DFT results

## Fe4Ni3Pt3Cu2 (I4/mmm)
GAM results
N(E) within ~0.4 eV of E_F: 0.732 states/eV per atom
degree of spin polarisation around E_F: -55.05 %
maximum local spin moment: 2.970 μ_B

## Zr4C3O (Cmmm)
WC results
N(E) within ~0.4 eV of E_F: 0.261 states/eV per atom